Crystal  Space group  Case  Functional  Remark  Result
clean β-Si3N4(0001) surface  -  N atom (bonded to 2 C and Hf, and to Si of the surface; one of 3 alike) of intact adsorbed Hf(NMe2)4, coverage 0.67 × 10¹⁴ cm⁻²  PBEsol ΔSCF on r2SCAN+rVV10 geometries  not checked against measurements; the surface is metastable, as it has a lower form; partly dissociated, with a bond stretched by over 18%  core-level shift (CLS) of N 1s referenced to the N atom with 2 C and one Hf as nearest neighbors in an isolated Hf(NMe2)4 molecule 1.67 eV
gas-phase dissociative electron attachment e⁻ + InH(NMe2) → In(NMe2)⁻ + H  -  -  CCSD(T)//ωB97X-D3(BJ)  not checked against measurements  thermochemical onset at 0 K 0.89 eV
tetragonal (P42/nmc) HfO2 with Sn on 18.8% of the cation sites  -  stress-free, one quasi-random Hf26Sn6O64 cell  r2SCAN+rVV10  the tetragonal cell is distorted, and is tetragonal only on average  effective CN of Sn 5.7; average bond length lav of Sn 2.063 Å; effective CN of Hf 6.3; average bond length lav of Hf 2.122 Å; effective CN of O 3.1; average bond length lav of O 2.111 Å
aqueous conversion of [Cd(C2H7NO)(H2O)4]²⁺ (octahedral, singlet, ligand bound by 1 alcohol OH and 1 amine N, protonated at coordinated alcohol O) to [Cd(C2H7NO)(H2O)5]²⁺ (octahedral, singlet, ligand bound by 1 amine N, protonated at alcohol O)  -  balanced by liquid water; ligand, in any protonation state: ethanolamine  LC-ωPBE-D3(BJ)/SMD//B3LYP-D4 with no outer waters  not checked against measurements  ΔG° at 25 °C 21.5 kJ/mol
the aqueous cleavage of the Sn-O bond of Sn(OH)3-OSi(OH)3 (a cluster model of a silicate of Sn) by OH⁻  -  3 further explicit waters, etchant at 1 mol/L, hydrolysis  ωB97M-V/C-PCM//B3LYP-D4  this method missed its lab check; no saddle was found, so a constrained structure stands in for it; includes the metal's uptake of water; the metal may hold too few waters; forms with a further bridge, which can be much lower, were left out  free energy barrier to Sn–O bond breaking measured from the isolated reactants at 25 °C -80.1 kJ/mol
gas-phase dissociative electron attachment e⁻ + PhOMe → C7H7O (SMILES [CH2]Oc1ccccc1) + H⁻  -  parent molecule: anisole  PBE0-D3(BJ)//ωB97X-D3(BJ)  not checked against measurements  thermochemical onset at 0 K 3.39 eV
amorphous In-Ga-Zn-O (In:Ga:Zn = 1:3:2)  -  O atom (neighbours Ga at 1.85 Å (which has 4 O), Ga at 1.87 Å (4 O), Zn at 2.14 Å (3 O), Zn at 2.31 Å (4 O); 2.53 Å from the defect) at an O vacancy (charge 0; the missing O was bonded to 1 Ga and 3 Zn; nearest metals Zn at 1.4 Å, Ga at 1.6 Å, Zn at 2.0 Å, Zn at 2.0 Å and Ga at 3.1 Å)  HSE06 on r2SCAN geometries  such values missed their lab check; a learned potential made the glass  NQCC C_Q for ¹⁷O 3.99 MHz; EFG asymmetry parameter η 0.69
the aqueous cleavage of the Si-N bond of Si(NH2)2F-NHSiH3 (a cluster model of silicon nitride) by H2SO4  -  3 further explicit waters, etchant at 1 mol/L, its parts already together, associative path  ωB97M-V/C-PCM//B3LYP-D4  this method missed its lab check  ΔGRC relative to isolated reactants (T = 25 °C) -24.7 kJ/mol; ΔG‡(TS1) vs. separated reactants (Si–O formation, 25 °C) -13.7 kJ/mol; relative free energy ΔG of the adduct IM1 at 25 °C (separated reactants taken as zero) -34.3 kJ/mol; G(INT2, adduct) − G(separated reactants) at 25 °C -40.3 kJ/mol; ΔG(INT3, adduct) vs. separated reactants at 25 °C -86.6 kJ/mol; relative Gibbs energy of TS4 (Si-O bond forming, 25 °C, separated reactants = 0) -60.8 kJ/mol
bare W(110) surface  -  (cyclopentadienyl)tris(dimethylamido)hafnium adsorbed on a full inhibitor layer of benzenethiol (bound by PhSH → C6H5* + S* + ½ H2; 2.0 per nm²), less one molecule per cell,, cell footprint 1.48 nm²  transition-state theory on optB88-vdW//r2SCAN+rVV10  not checked against measurements; with estimated vibrations  kB T² d ln k_des/dT for molecular desorption at 250 °C 1.44 eV; log10 of the rate constant for non-dissociative desorption in s⁻¹ at 150 °C 6.9; log10 of the rate constant for non-dissociative desorption in s⁻¹ at 250 °C 10.2; log10 of the rate constant for non-dissociative desorption in s⁻¹ at 350 °C 12.4
CH2CHCH2 overlayer on Ru(0001)  -  1.02 nm² of surface per periodic cell  rev-vdW-DF2  -  E_f per adsorbate at 6.9 nm⁻² (average, referenced to CH4(g) and H2(g)) 2.88 eV
reaction acac* → CH3C(CH)O* + CH3CO* on Ir(211)  -  acac: acetylacetonate  rev-vdW-DF2  this method missed its lab check  activation energy (Ea) relative to the adsorbed reactant state 0.65 eV
bare Si(100) p(2×2) surface with tilted dimers  -  N atom (bonded to 2 C and Si, and to Si of the surface) of intact adsorbed SiH3(NMe2), coverage 0.85 × 10¹⁴ cm⁻²  r2SCAN on r2SCAN+rVV10 geometries  at best metastable, as a reacted form is lower  net Bader charge of the nitrogen atom in the ground state -1.61 e; Bader charge on core-ionised N, counting the hole's positive charge -1.41 e; Bader electron gain ΔN of the adsorbate in response to core ionization (overestimates the transferred charge) 0.30
dipolar dissociation (DD) channel e⁻ + TiCl4(CO) → Cl⁻ + [TiCl3(CO)]⁺ + e⁻ (gas phase)  -  -  PBE0-D3(BJ)//ωB97X-D3(BJ)  not checked against measurements  thermochemical onset at 0 K 7.89 eV
BMe3 adsorbed on bare RuAl(110)  -  adsorbed as the whole molecule, 1.00 per square nanometre  r2SCAN+rVV10  -  net atoms-in-molecules (Bader) charge on the adsorbate -0.46 e; ΔΦ -0.54 eV
process e⁻ + Zn(SiH3)2 → Zn(SiH3)⁻ + SiH3 (DEA, gas phase)  -  -  r2SCAN-D4//ωB97X-D3(BJ)  not checked against measurements  thermochemical onset at 0 K 1.48 eV
Si2CN4  Aea2, no. 41  boron incorporated on the nitrogen sublattice (B_N), Wyckoff position 8b, coordinated by 1 C at an average distance of 1.21 Å, chemical potentials referenced to the elemental phases (Δμi = 0)  r2SCAN with HSE06 band edges  not converged with the cell's size; not checked against measurements  formation energy ΔEf with the Fermi level at the center of the bandgap 3.85 eV; most stable charge state with the Fermi level at midgap 1 e
amorphous InGaZnO4  -  O atom (neighbours Zn at 1.97 Å (which has 4 O), Zn at 2.04 Å (3 O), Zn at 2.07 Å (4 O), In at 2.13 Å (5 O); 2.78 Å from the defect) at an O vacancy (charge 0; the missing O was bonded to 1 Ga and 2 Zn; nearest metals Zn at 1.6 Å, Ga at 1.7 Å, Zn at 1.8 Å, Zn at 2.7 Å and Zn at 3.3 Å)  r2SCAN with half a core hole  such values missed their lab check; a learned potential made the glass  defect-induced shift of the same atom's O K-edge onset 0.02 eV; E_centroid(with defect) − E_centroid(without defect) for the same atom's O K-edge absorption -0.14 eV
single Mn atom on a freestanding h-BN monolayer with a tetravacancy made by removing one boron atom and its three nearest neighbours  -  landing site, 68 atoms in the sheet supercell  r2SCAN+rVV10  -  HOMO energy relative to the vacuum level on the atom's side -3.38 eV; absolute LUMO level on the vacuum scale, atom side -2.41 eV
Ca3Hf2O7 in the Ruddlesden-Popper structure  -  (001) film at -2% biaxial strain, space group Cmc21, the ideal Ruddlesden-Popper cell's axes a ≤ b  LDA  the same calculation in PBEsol on the r2SCAN+rVV10 structure missed its lab check  electronic contribution to the permittivity along a 4.27; ε∞ along b 4.27; ε^∞_cc 4.21
[Zn(CH3S)(H2O)4]⁺ cation in water  -  trigonal bipyramidal, singlet, ligand bound by 1 thiol S; ligand, in any protonation state: methanethiolate  ωB97M-V/SMD//B3LYP-D4 with 12 explicit outer waters  -  net IAO charge on the outer-sphere waters 0.27 e
Ni⁺ + OAc dissociation channel of gaseous Ni(OAc)⁺  -  -  ωB97M-V//ωB97X-D3(BJ)  not checked against measurements  energy of dissociation at 0 K 3.69 eV
cristobalite-like GeSe2  I-42d, no. 122  magnesium incorporated on the germanium sublattice (Mg_Ge)  HSE06  a further charge may be stable  most positive stable charge state 0.00 e; lowest stable charge state q -2 e
orthorhombic Hf0.5Zr0.5O2 thin film between (111)-oriented TiN electrodes, with 5.6 additional oxygen atoms per square nanometer  -  O atom (bonded to 3 Ti at 2.17 to 2.27 Å and 2 Zr at 2.18 to 2.43 Å; 3.3 Å from the defect's centre; 1.4 Å outside the electrode's outer plane that the polarization points away from) at Cl on O's site (1.6 Å into the orthorhombic Hf0.5Zr0.5O2 from the electrode's outer plane that the polarization points away from) in a stack  PBEsol ΔSCF on r2SCAN geometries  atoms' shifts narrowly missed their lab check; one small model of the interface; the oxide has a head-to-head domain wall; the shift's zero is unsure by a few tenths of an eV  core-level O 1s binding-energy shift (relative to the mean line 3 to 5.5 Å from the metal in the orthorhombic Hf0.5Zr0.5O2 without the defect) -0.13 eV; initial-state part of the O 1s shift (relative to the mean line 3 to 5.5 Å from the metal in the orthorhombic Hf0.5Zr0.5O2 without the defect) 0.42 eV; final-state (screening) part of the O 1s shift (relative to the mean line 3 to 5.5 Å from the metal in the orthorhombic Hf0.5Zr0.5O2 without the defect) -0.55 eV
WOI3  Pnnm  -  r2SCAN+rVV10//rev-vdW-DF2  not checked against measurements; open d shells are described poorly without a U  harmonic enthalpy of formation at 298 K from solid W, O2 gas at 1 bar and I2 gas at 1 bar -0.994 eV atom⁻¹
ZrCl4 adsorbed on the fluorinated m-HfO2(-111) surface with a surface F density of 18.3 nm⁻²  -  adsorbed as the whole molecule, 0.76 per square nanometre  r2SCAN+rVV10  partly dissociated, with a bond stretched by over 18%; the surface is metastable, as it has a lower form  net atoms-in-molecules (Bader) charge on the adsorbate 0.15 e; adsorption-induced change in vacuum level, ΔE_vac 0.46 eV
rutile SnO2  P42/mnm, no. 136  vacancy on the tin sublattice (V_Sn), charge -1, spin 1/2, about C1 symmetry, nucleus: Sn with 6 O at 1.95 to 2.10 Å, 4.43 Å from the atom with the most spin  HSE06  the state is in doubt  N↑ − N↓ in the atom's Voronoi cell 0.000 electrons
gaseous GeMeCl2⁺  -  singlet, cation of: dichloro(methyl)germanium  ωB97X-D3(BJ)  -  Hirshfeld charge on Ge 0.69 e; Hirshfeld partial charge on the methyl (Me) ligand 0.19 e; Hirshfeld charge per Cl atom 0.06 e
GaCl⁻ + NH3⁺ ion-pair channel of gas-phase GaCl(NH3) under electron impact  -  -  r2SCAN-D4//ωB97X-D3(BJ)  not checked against measurements  thermochemical onset at 0 K 10.04 eV
gas-phase dissociation TiCpMe → TiMe + Cp  -  -  ωB97M-V//ωB97X-D3(BJ)  not checked against measurements  D_0 4.33 eV
amorphous In-Ga-Zn-O (In:Ga:Zn = 1:1:2)  -  H atom (neighbours Zn at 1.75 Å (which has 3 O), In at 1.90 Å (4 O); nearest O at 2.97 and 2.99 Å) at an O vacancy holding one H (charge +1; as H on metal; the missing O was bonded to 2 In and 2 Zn; nearest metals Zn at 1.9 Å, In at 2.1 Å, In at 2.5 Å, Zn at 3.0 Å and Ga at 3.4 Å)  HSE06 on r2SCAN geometries  such values missed their lab check, which had only other elements; a learned potential made the glass  quadrupolar coupling C_Q(²H) 0.048 MHz; EFG asymmetry parameter η 0.56
amorphous In-Ga-Zn-O (In:Ga:Zn = 3:2:1)  -  O atom (bonded to 2 In, 1 Ga and 1 Zn; 2.72 Å from the defect) at an O vacancy holding one H (charge +1; as H on metal; the missing O was bonded to 3 In and 1 Ga; nearest metals Ga at 2.1 Å, In at 2.2 Å, In at 2.3 Å, In at 2.6 Å and Zn at 3.6 Å)  LAK on r2SCAN geometries  such values missed their lab check; a learned potential made the glass  NQCC C_Q for ¹⁷O -2.92 MHz
amorphous In-Ga-Zn-O (In:Ga:Zn = 5:1:6)  -  O atom (neighbours Zn at 1.91 Å (which has 4 O), Zn at 1.92 Å (3 O), In at 2.07 Å (5 O); 2.58 Å from the defect) at interstitial H (charge 0; as H on metal; nearest metals Zn at 1.7 Å, Zn at 1.8 Å, Ga at 2.9 Å, In at 3.0 Å and Zn at 3.1 Å)  HSE06 on r2SCAN geometries  a learned potential made the glass; the structure isn't a minimum in HSE06; this form is never the stable one in HSE06  isotropic component of the ¹⁷O hyperfine tensor -15.4 MHz; smallest-magnitude principal value of the ¹⁷O hyperfine tensor 8.1 MHz; intermediate-magnitude principal component of the oxygen-17 hyperfine interaction 8.2 MHz; oxygen-17 principal hyperfine parameter A of largest magnitude -62.6 MHz